DFT results

formula  case  method  remark  initial-state O 1s binding energy relative to the average for oxygen in the defect-free film [eV]  initial-state O 1s core-level shift (CLS) from the same atom's binding energy in the pristine structure [eV]
In-Ga-O in the amorphous phase (In:Ga at. ratio 1:2)  O atom (bonded to 2 In and 1 Ga; 3.47 Å from the defect) at interstitial H (charge -1; as H on metal; nearest metals Ga at 1.5 Å, Ga at 2.8 Å, Ga at 3.0 Å, Ga at 3.3 Å and In at 3.4 Å)  DFT-r2SCAN  not checked against measurements; a learned potential made the glass; usually not the lowest form at this charge; without the cell's charged background, about 0.2 eV higher per unit of positive charge; with the core hole its sign may differ  -0.30  -0.15